{"formula": "ZrCl4 on unpassivated, bare Cu(111)", "case": "adsorbed without dissociation, 1.14/nm²", "xc": "vdW-DF2", "shortest bond from adsorbate Zr to surface Cu [Å]": 2.80}